Simulation summary

formula	symmetry	case	method	remark	result
VO	Pmmn	-	r2SCAN+U+rVV10	-	bulk modulus 185 GPa
Sc3PN	Pnma	-	DFT-r2SCAN	the magnetic order is undecided	largest atomic moment 0.15 μB; magnetisation 0.12 T; size of the spin polarisation at Fermi level 34 %
Gd2Co2Al	Immm	-	DFT-r2SCAN	-	root-mean-square Fermi velocity 3.44 10⁵ m/s; plasma frequency along a 4.18 eV; plasma frequency along b 3.50 eV; plasma frequency along c 2.63 eV
ZrGe	Cmcm	-	RPA on RPBE's orbitals, for r2SCAN's lowest face	-	surface energy by the RPA 1.51 J/m²
ThUCu4Si4	P4/mmm	-	DFT-r2SCAN	-	volume 16 Å³ per atom
TiBe12(001) surface	I4/mmm	-	DFT-r2SCAN	-	surface energy 2.4 J/m²
Hg2Tl7	P-3m1	-	r2SCAN+rVV10	-	density 11.96 g/cm³; energy above competing phases 7 meV/atom; cohesive energy 2.00 eV/atom; states at Fermi level 0.41 per eV per atom
Ca3MgIn2	Cmmm	-	DFT-r2SCAN	-	density 3.57 g/cm³; energy above competing phases 14 meV/atom; cohesive energy 2.56 eV/atom; states at Fermi level 0.53 per eV per atom
TmZr5	P-62m	(30-32) surface	DFT-r2SCAN	-	work function 3.4 eV
Zn2SnSiP4	I-4	-	DFT-r2SCAN	-	volume 21 Å³ per atom
LiNi3AlO5	C2/m	-	r2SCAN+U	-	magnetic moment 0.0 μB per atom
Ca2Rh3Zn(0001) surface	R-3m	-	RPBE	on (0001), next to Ca and Rh	barrier to splitting adsorbed N2 in RPBE 1.28 eV; barrier to splitting gaseous N2 in RPBE 0.72 eV; energy of N2's fragments side by side in RPBE 0.32 eV; transition-state energy for splitting N2 in RPBE 0.722 eV